With r2SCAN+rVV10, we obtain for In₅As₃S₃ [Pmm2] a calculated energy band gap of 0.64 eV.
With r²SCAN, we obtain for SrPtF6 [P-31c] a calculated energy band gap of 3.20 eV.
With r²SCAN, we obtain for Ca₂NI [P6₃/mmc] a calculated energy band gap of 2.75 eV.
Calculations on Fe₂Se₃O₉ [P6₃/m] with r2SCAN+U yield a calculated energy band gap of 2.71 eV.